Calculated properties

Mg₂Hg₂ZnTe₅ [R3m], R3m configuration, 12% heteroatomic pairs | PBEsol | effective mass of electrons: 0.06 m₀
HfNb2In [P4/mmm] | r2SCAN | E_f: -0.09 eV atom⁻¹
Ag2ZnAlTe4 [Aem2] | HSE06 | calculated band-gap energy: 0.00 eV
EuIr₂Sb₂ [I4/mmm] | LDA | magnetization M: 1.41 μ_B/atom
Cu₂GeSeTe₂ [Cmc2₁] | SevenNet-0 (machine-learned potential) | lowest Γ-point phonon frequency excluding acoustic modes (imaginary reported as negative): 27.03 cm⁻¹
Ti₂N₂S [Cmc2₁], [001] axis strained by +2%, remaining dimensions unchanged | HISS | calculated band-gap energy: 2.45 eV
L12 Fe₃Ge, [001] axis strained uniaxially by -1% | WC | magnetization M: 1.54 μ_B/atom [experiment: unstrained Fe3Ge (cubic L1_2 (ε1), Pm-3m): saturation moment per atom 1.65 μB (0 K)]
cinnabar-type cadmium telluride, +1.5% [11-20]/[1-100] shear strain | PBEsol (remark: doubtful: the gap is so narrow that the bands may be crossed or inverted) | calculated smallest valence-to-conduction band gap at the same k-point: 0.204 eV [experiment: unstrained CdTe (cubic, F-43m): band gap 1.44 eV (direct)]